When Mo(CO)6 adsorbed on a full inhibitor layer of pivalic acid (bound by tBuCOOH + OH* → C5H9O2* + H2O; 3.6 per nm²), less one molecule per cell, on non-crystalline Al$_{2}$O$_{3}$ with 7.2 surface OH groups per square nanometer (slab cell with a surface area of 1.11 nm²) is calculated with HSE06-D3(BJ)//r2SCAN+rVV10 (remark: not checked against measurements; one patch of a glass that a learned potential made; the slab has a lower form), the energy of molecular adsorption, with negative values meaning bound is -0.59 eV.
We ran r2SCAN+rVV10 on (tert-butyl)phosphine adsorbed on non-crystalline SiO$_{2}$ with 4.1 surface OH groups per square nanometer (slab cell with a surface area of 1.45 nm²) (remark: not checked against measurements; one patch of a glass that a learned potential made; the slab has a lower form) and found that its energy of molecular adsorption, with negative values meaning bound is -0.85 eV.
When butanethiol adsorbed on F/NH-terminated amorphous Si$_{3}$N$_{4}$ (4.3 F nm⁻², 4.3 NH nm⁻²) (slab cell with a surface area of 1.16 nm²) is calculated with ωB97M-V//r2SCAN+rVV10 (remark: not checked against measurements; one patch of a glass that a learned potential made; the slab has a lower form), the energy of molecular adsorption, with negative values meaning bound is -0.78 eV.
We ran r2SCAN+rVV10 on CF3C2H4SH adsorbed on clean TiN(100) (slab cell with a surface area of 1.16 nm²) (remark: not checked against measurements) and found that its energy of molecular adsorption, with negative values meaning bound is -0.99 eV.